Computed values

AlAs (F-43m) with Te replacing 1.56% of the As atoms (3.4×10²⁰ cm⁻³), periodic dopants in charge state q = 0, undoped lattice parameters from r2SCAN, w/o SOC by TASK on r²SCAN geometries (remark: not checked against measurements) => Fermi level relative to the conduction band minimum in the rigid-band model of the undoped host with the same number of electrons 0.231 eV, g(E_F) of the undoped host in the rigid-band model at equal electron concentration 2.4e+21 per eV per cm³
Si-Si bond scission of the silicon model cluster SiH₃-SiH₃ by F⁻ in water, 6 additional explicit water molecules, 1 M etchant, associative mechanism by LC-ωPBE-D3(BJ)/SMD//B3LYP-D4 (remark: this method missed its lab check; no saddle was found, so a constrained structure stands in for it) => ΔG(TS2, Si–Si cleavage) vs. separated reactants at 25 °C 104.1 kJ/mol, ΔG(isolated reactants → TS3) at 25 °C with the Si-O bond forming in TS3 103.3 kJ/mol
reaction Co(CF₃)(CO)₄(g) → Co(CF₃)(CO)₃(g) + CO(g) by r²SCAN-D4//ωB97X-D3(BJ) (remark: not checked against measurements; a ground state's spin is unsure) => BDE at 0 K 1.67 eV
α-Al₂O₃, C_O-Y_Al associate, charge 0, spin 1, about C1 symmetry, nucleus: O with 3 Al at 1.83 to 2.02 Å and 1 Y at 2.26 Å, 2.69 Å from the atom with the most spin by r²SCAN on HSE06 geometries => ¹⁷O quadrupole coupling constant 2.67 MHz, Voronoi atomic spin population ρ 0.053 electrons
clean Ru(0001), N atom (in C2H6N; bonded to 2 C, and to 2 Ru of the surface) of reacted Ta(NMe2)5 (split into C8H24N4Ta (on Ru) and C2H6N (on Ru)), coverage = 0.99/nm2 by r²SCAN ΔSCF on r²SCAN+rVV10 geometries (remark: not checked against measurements; other products may be lower) => core-level N 1s binding-energy shift (relative to N bonded to 2 C and Ta in gaseous Ta(NMe2)5, a mean over 5 such atoms, after adding the adsorbate-free surface's work function) 0.68 eV, initial-state part of the N 1s shift (relative to N bonded to 2 C and Ta in gaseous Ta(NMe2)5, a mean over 5 such atoms, after adding the adsorbate-free surface's work function) 3.11 eV, final-state (screening) part of the N 1s shift (relative to N bonded to 2 C and Ta in gaseous Ta(NMe2)5, a mean over 5 such atoms, after adding the adsorbate-free surface's work function) -2.43 eV
beta-Si₃N₄, Pd_Si, charge 0, spin 1, about C1 symmetry, nucleus: Si with 4 N at 1.69 to 1.74 Å, 3.1 Å from the atom with the most spin by HSE06 (remark: the ground state is unsure) => Voronoi atomic spin population ρ 0.007 electrons, s contribution to the site's PAW-sphere spin magnetisation 0.001 electrons, atomic p spin population ρ_p (PAW sphere) 0.001 electrons, d-projected spin magnetization within the atom's PAW sphere 0.004 electrons
a-In-Zn-O (cation ratio In:Zn = 1:3), In atom (bonded to 5 O; 3.36 Å from the defect) at an O vacancy (charge +2; the missing O was bonded to 2 In and 2 Zn; nearest metals Zn at 2.3 Å, Zn at 2.4 Å, In at 2.5 Å, In at 2.6 Å and Zn at 2.9 Å) by HSE06 on r²SCAN geometries (remark: such values missed their lab check, which had only other elements; a learned potential made the glass) => indium-115 quadrupolar coupling C_Q 189 MHz
hydroxylated rutile SnO₂(110) with 4.7 terminal OH and 4.7 bridging OH per nm², reaction O-H* + SnCl2 → O-SnCl* + HCl (first ligand exchange), in-plane supercell area 1.29 nm² by RPBE//r²SCAN+rVV10 (remark: not checked against measurements; sensitive to the slab's thickness) => E_rxn (separated products vs. separated reactants) 0.57 eV, reaction energy at the most stable site found, from separated reactants to separated products 0.17 eV, ΔE_rxn from the separated reactants to the adsorbed products, prior to desorption 0.38 eV, E_des (product) 0.19 eV